formula & space group & system & theory & result \\
\hline
ZnHgSSe & R3m & on the lattice of CdHgSSe & HSE06 & computed Eg 0.94 eV \\
Zr2Rh4AlSb & R-3m & +1% biaxial strain in the (0001) plane & MACE-MPA-0 (machine-learned potential) & E(ε) − E(0) 2.829 meV atom⁻¹; half-trace of the in-plane stress tensor (compression negative) 2.683 GPa \\